Calculated properties

HfTi2Se (hafnium titanium selenide), film, in (110) orientation,, roughly 10 angstroms thick, using the ordered phase's crystallographic axes, outermost titanium atoms replaced by vanadium | PBEsol | average nearest-neighbour interatomic distance: 2.542 Å | thickness excluding van der Waals radii: 8.548 Å | shortest interatomic distance between a substituted site and the remainder of the film: 2.362 Å
Fe3B (Pnma), (010) surface, 6.5 Å film | PBEsol | average nearest-neighbour interatomic distance: 2.031 Å | slab thickness between the outermost nuclei: 5.655 Å | closest atom–atom distance: 2.008 Å
InGa3N2As2(010) slab (Cm), d_slab = 7.2 Å | r2SCAN | average nearest-neighbour interatomic distance: 2.076 Å | slab thickness between the outermost nuclei: 6.842 Å | closest atom–atom distance: 1.879 Å
Ti-Nb-Mn-Ru compound TiNbMnRu (P4mm), (110) surface, d_slab = 10.7 Å | r2SCAN | average nearest-neighbour interatomic distance: 2.548 Å | slab thickness between the outermost nuclei: 8.765 Å | closest atom–atom distance: 2.395 Å
Pb4SnS5 (lead tin sulfide) (R-3m), (11-20) surface, d_slab = 4.2 Å | PBEsol | average nearest-neighbour interatomic distance: 2.669 Å | slab thickness between the outermost nuclei: 2.072 Å | closest atom–atom distance: 2.594 Å
SrZnSb2 (strontium zinc antimonide) (I4/mmm), (100) surface, d_slab = 10.9 Å | r2SCAN | average nearest-neighbour interatomic distance: 2.932 Å | slab thickness between the outermost nuclei: 9.225 Å | closest atom–atom distance: 2.602 Å
Hf-Fe-Cu compound Hf3Fe2Cu (P4/mmm), (110) surface, d_slab = 6.6 Å | r2SCAN | average nearest-neighbour interatomic distance: 2.615 Å | slab thickness between the outermost nuclei: 4.536 Å | closest atom–atom distance: 2.505 Å
Ga2Se3 (gallium selenide) (C2/m), freestanding sheet, thickness 1 layer | r2SCAN+D3(BJ) | average nearest-neighbour interatomic distance: 2.398 Å | thickness excluding van der Waals radii: 4.307 Å | lattice parameter a: 3.690 Å | lattice constant b: 10.12 Å
NbCoP (niobium cobalt phosphide) (Pnma), (010) surface, d_slab = 3.6 Å | r2SCAN | average nearest-neighbour interatomic distance: 2.322 Å | slab thickness between the outermost nuclei: 2.301 Å | closest atom–atom distance: 2.280 Å
Fe-Ir-Al compound Fe4IrAl5, film, in (110) orientation,, roughly 8 Å in thickness, outermost Al sites occupied by Zn | PBEsol | average nearest-neighbour interatomic distance: 2.495 Å | thickness excluding van der Waals radii: 7.150 Å | shortest interatomic distance between a substituted site and the remainder of the film: 2.524 Å
Fr2RbLuF6 (francium rubidium lutetium fluoride) (Fm-3m), (110) surface, d_slab = 13.6 Å | HSE06 | average nearest-neighbour interatomic distance: 2.387 Å | slab thickness between the outermost nuclei: 12.57 Å | closest atom–atom distance: 2.096 Å
SrPdCuAsSb (P4/nmm), (100) surface, 4.5 Å film | r2SCAN | average nearest-neighbour interatomic distance: 2.671 Å | slab thickness between the outermost nuclei: 2.748 Å | closest atom–atom distance: 2.506 Å
GeS2(010) slab (Fdd2), d_slab = 20.7 Å | HSE06 | average nearest-neighbour interatomic distance: 2.225 Å | slab thickness between the outermost nuclei: 19.32 Å | closest atom–atom distance: 2.203 Å
In2Se5 (I4/m), (100) surface, 10.9 Å film | r2SCAN | average nearest-neighbour interatomic distance: 2.548 Å | slab thickness between the outermost nuclei: 10.49 Å | closest atom–atom distance: 2.386 Å
SrPt2As2 (strontium platinum arsenide) (P2_1/c), (001) surface, d_slab = 13.3 Å | r2SCAN | average nearest-neighbour interatomic distance: 2.612 Å | slab thickness between the outermost nuclei: 11.61 Å | closest atom–atom distance: 2.434 Å
Hf2ZrTaSe8 (Pm), sheet, 2 layers | r2SCAN+D3(BJ) | average nearest-neighbour interatomic distance: 2.633 Å | thickness excluding van der Waals radii: 9.434 Å | average interlayer spacing: 6.220 Å